Simulation summary

| compound | symmetry | system | theory | result |
|---|---|---|---|---|
| Li24CuNb7O28 | P1, no. 1 | - | DFT-r2SCAN | bulk modulus 92 GPa |
| CsAu2Bi2 | C2/m, no. 12 | (1 0 1) surface | r2SCAN+rVV10 | E_surf 0.40 J/m² |